First-principles data

When Ho2CoIn8 in P4/mmm, no. 123 is calculated with r²SCAN, the net magnetisation without the 4f contribution is 0.00 μB per formula unit.

When Sr2Pb2DyCu3O8 in P4/mmm, no. 123 is calculated with r²SCAN, the net magnetisation without the 4f contribution is 0.00 μB per formula unit.